Calculated properties

Formula & System & Method & Remark & Molecular adsorption energy (negative if bound) [eV] \\
\hline
amorphous SiO2 with 4.1 OH per nm² & tris(acetylacetonato)iridium adsorbed on a full inhibitor layer of (dimethylamino)trimethylsilane (bound by SiMe3(NMe2) + H* → SiC3H9* + C2H7N; 2.8 per nm²), less one molecule per cell,, 1.45 nm² cell & rev-vdW-DF2//r2SCAN+rVV10 & not checked against measurements; one patch of a glass that a learned potential made; the slab has a lower form & -0.69 \\
native copper oxide modeled as Cu2O(100) with 5.6 bridging OH nm⁻² & tetrakis(dimethylamido)hafnium adsorbed on a full inhibitor layer of acetylacetone (enol) (bound by Hacac + OH* → C5H7O2* + H2O; 2.8 per nm²), simulation cell cross-section 1.43 nm² & HSE06-D3(BJ)//r2SCAN+rVV10 & not checked against measurements & -0.65 \\